DFT results

clean (0001) surface of ruthenium, reaction [C4H9S]* + Ru(acac)3 → acac* + [C4H9S]Ru(acac)2 (Ru(acac)3 = tris(acetylacetonato)ruthenium) at a full inhibitor layer of butanethiol (bound by BuSH → C4H9S* + ½ H2; 5.7 per nm²), 1.57 nm² cell by r2SCAN+rVV10 (remark: not checked against measurements; a surface atom is drawn up, over an unknown barrier; an inhibitor lifts off the surface, over an unknown barrier; includes a rearrangement of the surface; its electronic state is in doubt; the top may be a constrained point on the way into the layer) => transition-state energy (relative to the separated reactants) 6.87 eV
a-HfO2 (6.7 OH/nm²), reaction [C2H2N3]* + HfCp(NMe2)3 → NMe2* + [C2H2N3]Hf(C5H5)(NMe2)2* (HfCp(NMe2)3 = (cyclopentadienyl)tris(dimethylamido)hafnium) at a full inhibitor layer of 1,2,4-triazole (bound by triazole + OH* → C2H2N3* + H2O; 4.2 per nm²), less one molecule per cell,, 1.19 nm² cell by optB88-vdW//r2SCAN+rVV10 (remark: not checked against measurements; an unconfirmed saddle; one patch of a glass that a learned potential made) => transition-state energy (relative to the separated reactants) 0.25 eV, activation barrier (from the adsorbed state) 1.47 eV
clean (111) surface of copper, reaction Ru(C6H6)(chd) → C12H13Ru* + H* (by C-H scission; Ru(C6H6)(chd) = (benzene)(1,3-cyclohexadiene)ruthenium) at a full inhibitor layer of butanethiol (bound by BuSH → C4H9S* + ½ H2; 6.1 per nm²), less one molecule per cell,, 1.48 nm² cell by r2SCAN+rVV10 (remark: not checked against measurements) => transition-state energy (relative to the separated reactants) 2.06 eV, activation barrier (from the adsorbed state) 2.67 eV, shift of the transition-state energy by the inhibitor (inhibited less uninhibited surface, each at its best site) 2.08 eV, reaction energy (from the separated reactants to the adsorbed products) 1.63 eV
clean (110) surface of tungsten, reaction [C5H7O2]* + Hf(MeCp)2Me2 → Me* + [C5H7O2]Hf(MeCp)2Me* (Hf(MeCp)2Me2 = dimethylbis(methylcyclopentadienyl)hafnium) at a full inhibitor layer of acetylacetone (enol) (bound by Hacac → C5H7O2* + ½ H2; 2.7 per nm²), 1.48 nm² cell by rev-vdW-DF2//r2SCAN+rVV10 (remark: not checked against measurements; a higher saddle may lie on the way; an unconfirmed saddle) => transition-state energy (relative to the separated reactants) 2.07 eV, activation barrier (from the adsorbed state) 2.65 eV
amorphous SiO2 with 4.1 OH per nm², reaction O-H* + Mo(MeCp)(CO)2(NO) → O-Mo(CO)2(NO)* + MeCpH (Mo(MeCp)(CO)2(NO) = dicarbonyl(methylcyclopentadienyl)(nitrosyl)molybdenum) at a full inhibitor layer of (dimethylamino)trimethylsilane (bound by SiMe3(NMe2) + H* → SiC3H9* + C2H7N; 2.8 per nm²), 1.45 nm² cell by HSE06-D3(BJ)//r2SCAN+rVV10 (remark: not checked against measurements; a higher saddle may lie on the way; a structure isn't fully relaxed; from a constrained structure, not a true saddle; one patch of a glass that a learned potential made; the slab has a lower form) => transition-state energy (relative to the separated reactants) 3.16 eV, activation barrier (from the adsorbed state) 3.81 eV, shift of the transition-state energy by the inhibitor (inhibited less uninhibited surface, each at its best site) 2.62 eV
clean TiN(100), reaction [C6H5N]H* + Mn(iPr-amd)2 → [C6H5N]Mn(iPr-amd)* + HiPr-amd (Mn(iPr-amd)2 = bis(N,N'-diisopropylacetamidinato)manganese) at a full inhibitor layer of aniline (bound by aniline → C6H6N* + ½ H2; 4.5 per nm²), 1.78 nm² cell by r2SCAN+rVV10 (remark: not checked against measurements; a structure isn't fully relaxed; from a constrained structure, not a true saddle) => transition-state energy (relative to the separated reactants) 4.29 eV, activation barrier (from the adsorbed state) 5.02 eV
a-MoO3 surface (4.1 OH nm⁻²) representing the native oxide of molybdenum, reaction O-H* + Ru(EtCp)2 → O-Ru(EtCp)* + EtCpH (Ru(EtCp)2 = bis(ethylcyclopentadienyl)ruthenium) at a full inhibitor layer of 3-hexyne (bound by hexyne + H* → C6H11*; 2.7 per nm²), 1.46 nm² cell by HSE06-D3(BJ)//r2SCAN+rVV10 (remark: not checked against measurements; a higher saddle may lie on the way; a lower path may exist; from a constrained structure, not a true saddle; one patch of a glass that a learned potential made) => transition-state energy (relative to the separated reactants) 2.28 eV, activation barrier (from the adsorbed state) 2.96 eV, shift of the transition-state energy by the inhibitor (inhibited less uninhibited surface, each at its best site) 2.43 eV
clean (111) surface of rhodium, reaction MoO2Cl2 → MoO2Cl* + Cl* at a full inhibitor layer of aniline (bound by aniline → C6H6N* + ½ H2; 3.0 per nm²), less one molecule per cell,, 0.99 nm² cell by rev-vdW-DF2//r2SCAN+rVV10 (remark: not checked against measurements; its electronic state is in doubt; r2SCAN+rVV10's magnetism here may be an artefact) => transition-state energy (relative to the separated reactants) -1.34 eV, activation barrier (from the adsorbed state) 0.97 eV, reaction energy (from the separated reactants to the adsorbed products) -1.42 eV
a-Si3N4 with 4.3 NH2/nm² and 4.3 NH/nm², reaction N-H* + MoO2Cl2 → N-MoO2Cl* + HCl at a full inhibitor layer of octylphosphonic acid (bound by OctPO3H2 + NH2* → PC8H18O3* + NH3; 4.3 per nm²), 1.16 nm² cell by HSE06-D3(BJ)//r2SCAN+rVV10 (remark: not checked against measurements; from a constrained structure, not a true saddle; its edge-sharing tetrahedra may be unusually reactive; one patch of a glass that a learned potential made; other bonds change too; the slab has a lower form; the true top may be higher) => transition-state energy (relative to the separated reactants) 1.12 eV, activation barrier (from the adsorbed state) 1.57 eV